Simulation summary

Formula, Method, Formation energy (reference: atom in c-Si) [eV]
"Si diffusion step along Si⁰–Si²⁺–O in SiO2/Si(110) interface model H (entry 9, d(Si–Si) = 2.36 Å, ∠Si–O–Si = 122°)", "HSE06 (CP2K, on relaxed structures)", 2.74